Simulation summary

When triclinic Cl3Cs2I3Th [P1, No. 1] is calculated with r2SCAN, the density is 4.16 g/cc, the energy relative to competing phases is 9 meV/atom and the E_coh is 3.73 eV/atom.
We ran r2SCAN on tetragonal CuHNbSi [P4/nmm, No. 129] and found that its density is 6.92 g/cc, its E_coh is 4.56 eV/atom and its N(EF) is 0.33 per eV per atom.
We ran PBE on orthorhombic K2P2Ti [Ibam, No. 72] and found that its density is 2.10 g/cc, its energy relative to competing phases is -13 meV/atom and its E_coh is 3.48 eV/atom.
We ran r2SCAN+rVV10 on NaLuTe2 [P63/mmc] and found that its density is 6.11 g/cc, its energy relative to competing phases is 37 meV/atom and its E_coh is 4.14 eV/atom.
We ran r2SCAN on tetragonal AgNbRb2S4 [I-4, No. 82] and found that its density is 3.46 g/cc, its energy relative to competing phases is 65 meV/atom and its E_coh is 3.97 eV/atom.
We ran r2SCAN on rhombohedral BIrPt6Rh2 [R3m, No. 160] and found that its density is 18.67 g/cc, its energy relative to competing phases is 23 meV/atom, its E_coh is 5.91 eV/atom and its N(EF) is 1.39 per eV per atom.
We ran r2SCAN+rVV10 on triclinic Cl5O3PS [P1, No. 1] and found that its density is 2.14 g/cc, its energy relative to competing phases is 150 meV/atom and its E_coh is 3.09 eV/atom.
When hexagonal Ba3C3N3Rh [P63/m, No. 176] is calculated with r2SCAN, the density is 4.55 g/cc and the E_coh is 5.62 eV/atom.
When cubic F6HfZn [Fm-3m, No. 225] is calculated with r2SCAN, the density is 4.59 g/cc, the energy relative to competing phases is 14 meV/atom and the E_coh is 5.14 eV/atom.
When Th2Re2O11 [I4/mmm] is calculated with r2SCAN, the density is 7.10 g/cc, the energy relative to competing phases is 208 meV/atom and the E_coh is 6.33 eV/atom.
We ran r2SCAN+U on CsAg2FeF6 [F-43m] and found that its density is 5.33 g/cc and its energy relative to competing phases is 77 meV/atom.
We ran r2SCAN on tetragonal BaF6Mg2 [P4/mmm, No. 123] and found that its density is 3.84 g/cc, its energy relative to competing phases is 44 meV/atom and its E_coh is 5.11 eV/atom.